crystal	system	functional	remark	net spin magnetization summed over all Hf sites [electrons]	net spin magnetization summed over all O sites [electrons]	net spin magnetization summed over all Ti sites [electrons]	net spin magnetization summed over all Zr sites [electrons]
ferroelectric orthorhombic HfO2	(Ti_Hf–Zr_Hf) defect complex, charge +1, spin 1/2, about C1 symmetry	r²SCAN on HSE06 geometries	a lower, rearranged state exists; the electron may be partly the host's own	-0.02	1.05	-0.03	0.00